| formula | space group | functional | result | experiment |
|---|---|---|---|---|
| VPN3 | Amm2 | r2SCAN meta-GGA | shear modulus 81.2 GPa; Young's modulus 215 GPa; Poisson ratio 0.32; density 3.35 g/cm³; hydrostatic bulk modulus 197 GPa; universal anisotropy index 1.7 | - |
| rhombohedral Ge1 Ni3 Y2 | R-3m | r2SCAN meta-GGA | states at the Fermi level 0.55 per eV per atom | - |
| orthorhombic Ac2 Li1 Rb1 S4 | Cmcm | r²SCAN+rVV10 | volume 29.3 Å³ per atom | - |
| EuAg2 | Imma | r2SCAN meta-GGA | interband ε2 (3 eV) 5.6; interband ε2 (5 eV) 4.1 | - |
| tetragonal N1 Ti2 V1 Zn1 | P4/mmm | r2SCAN meta-GGA | mean Bader charge (Ti) 1.29 e; mean Bader charge (V) 0.78 e; mean Bader charge (Zn) -1.33 e; mean Bader charge (N) -2.03 e | - |
| tetragonal Cs1 F8 Li1 U1 | I-4 | r²SCAN shifted to the HSE06 gap + spin-orbit coupling | refractive index at long wavelengths 1.58; electronic permittivity 2.51; refractive index at 589 nm 1.62; birefringence at long wavelengths 0.037; birefringence at 589 nm 0.040; Abbe number 23 | - |
| tetragonal B1 Ir2 Ni1 Y1 | P4/mmm | r2SCAN meta-GGA | plasma frequency 2.25 eV; rms Fermi velocity 4.01 ×10⁵ m/s; resistivity times mean free path 46.5 ×10⁻¹⁶ Ω m²; lowest plasma frequency 2.13 eV; highest plasma frequency 2.30 eV; resistivity times mean free path along best axis 37.7 ×10⁻¹⁶ Ω m² | - |
| tetragonal Au1 Ga4 Pd1 | P4/mmm | r2SCAN meta-GGA | shear modulus 19.1 GPa; Young's modulus 53.6 GPa; Poisson ratio 0.41; density 8.93 g/cm³; hydrostatic bulk modulus 95.1 GPa; universal anisotropy index 0.78 | - |
| VCrFe | P4/nmm | r2SCAN meta-GGA | calculated band gap 0.00 eV | - |
| orthorhombic Hf2 S2 Se1 | Immm | r2SCAN meta-GGA | plasma frequency 4.82 eV; rms Fermi velocity 6.84 ×10⁵ m/s; resistivity times mean free path 15.1 ×10⁻¹⁶ Ω m²; lowest plasma frequency 2.77 eV; highest plasma frequency 6.44 eV; resistivity times mean free path along best axis 9.24 ×10⁻¹⁶ Ω m² | - |
| monoclinic Ag1 F5 Tc1 | C2/c | r2SCAN meta-GGA | formation energy -2.08 eV per atom | - |
| monoclinic C7H11NO7 | P21 | r²SCAN+rVV10 | elastic constant (C11) 42.2 GPa; elastic constant (C12) 16.1 GPa; elastic constant (C13) 24.3 GPa; elastic constant (C22) 25.4 GPa; elastic constant (C23) 11.8 GPa; elastic constant (C33) 34.4 GPa | - |
| tetragonal O6 Sn2 Ti1 | P42/mnm | r2SCAN meta-GGA | bulk modulus 217 GPa | - |
| monoclinic As2O3 (arsenious oxide) | C2 | r²SCAN+rVV10 | calculated least direct gap 4.15 eV | As2O3 (monoclinic, P21/c): band gap = 4.0 eV |
| orthorhombic Ba2 Hf1 S3 Se1 | Immm | r²SCAN+rVV10 shifted to the HSE06 gap | refractive index at 589 nm (along a) 2.71; refractive index at 589 nm (along b) 2.80; refractive index at 589 nm (along c) 2.70 | - |
| Sr2BiScO6 | R-3 | r2SCAN meta-GGA | field gradient Vzz (O) 8.53 ×10²¹ V/m²; field gradient's asymmetry (O) 0.16; quadrupole coupling size (O) 5.28 MHz; highest NQR line (O) 1.57 MHz | - |
| hexagonal In1 Ir1 Mg2 | P63/mmc | r2SCAN meta-GGA | interband ε2 (3 eV) 7.9; interband ε2 (5 eV) 6.5 | - |
| ZrTa14W | Cmmm | r2SCAN meta-GGA | states at the Fermi level per eV per atom of its element (Zr 4d) 1.34; states at the Fermi level per eV per atom of its element (Ta 5d) 1.08; states at the Fermi level per eV per atom of its element (W 5d) 0.62 | - |
| monoclinic Ba1 O8 Pu1 V2 | C2/m | r²SCAN+U | nearest neighbours (V–O) 1.65 Å; nearest neighbours (Pu–O) 2.20 Å; nearest neighbours (Ba–O) 2.74 Å | - |
| rhombohedral Ga1 H1 S1 Si2 | R3m | HSE06 hybrid DFT | calculated band gap 1.85 eV | - |
| Tl2CS3 | C2/c | r²SCAN+rVV10 | electron density of states mass 1.9 m_e; effective density of conduction states at 300 K 6.8e+19 per cm³; distance to the next conduction band 0.34 eV; hole mass 1.4 m_e; hole density of states mass 4.0 m_e; effective density of valence states at 300 K 2e+20 per cm³ | - |
| triclinic (NH4)2Zn(H2P2O7)2·2H2O | P-1 | r²SCAN+rVV10 | electrons per atom (filled shells, N 2p) 4.2; band centre from the valence band top (filled shells, N 2p) -6.66 eV; electrons per atom (filled shells, H 1s) 0.4; band centre from the valence band top (filled shells, H 1s) -6.93 eV; electrons per atom (filled shells, Zn 3d) 10; band centre from the valence band top (filled shells, Zn 3d) -3.06 eV | - |
| tetragonal La2 O4 Pd1 | P4/ncc | r2SCAN meta-GGA | electron density of states mass 5.5 m_e; effective density of conduction states at 300 K 3.2e+20 per cm³; distance to the next conduction band 0.00 eV; hole mass 1.3 m_e; hole density of states mass 5.2 m_e; effective density of valence states at 300 K 3e+20 per cm³ | - |
| orthorhombic Co2 Pt1 Y6 | Immm | r2SCAN meta-GGA | volume 24.0 Å³ per atom | - |
| Ti3AgN | Pm-3m | r2SCAN meta-GGA | reflectance (450 nm) 46 %; reflectance (550 nm) 55 %; reflectance (633 nm) 53 %; reflectance (650 nm) 52 % | - |
| Mg2ZrPt | F-43m | r2SCAN meta-GGA | cohesive energy with spin-orbit coupling 4.15 eV/atom | - |
| orthorhombic FeOBr (iron(III) oxide bromide) | Pmmn | HSE06 hybrid DFT | calculated least direct gap 2.29 eV | - |
| rhombohedral Bi3 K3 Mn1 Se8 | R-3m | r²SCAN+rVV10 | field gradient Vzz (K) -1.99 ×10²¹ V/m²; field gradient's asymmetry (K) 0.40; quadrupole coupling size (K) 2.91 MHz; highest NQR line (K) 1.49 MHz; field gradient Vzz (Bi) 4.75 ×10²¹ V/m²; field gradient's asymmetry (Bi) 0.23 | - |
| orthorhombic Ba1 N6 Zr4 | Cmcm | HSE06 hybrid DFT | calculated band gap 1.26 eV | - |
| rhombohedral Br3 Pb1 Tl1 | R3c | r²SCAN shifted to the HSE06 gap + spin-orbit coupling | refractive index at long wavelengths 2.23; electronic permittivity 4.96; refractive index at 589 nm 2.45; birefringence at long wavelengths 0.075; birefringence at 589 nm 0.104; onset of direct absorption at 1 per μm 2.26 eV | - |
| monoclinic I3 Sb1 Zn3 | Pm | r²SCAN+rVV10 | volume 33.2 Å³ per atom | - |
| orthorhombic Fe1 Ir3 | Pmmn | r2SCAN meta-GGA | volume 13.8 Å³ per atom | - |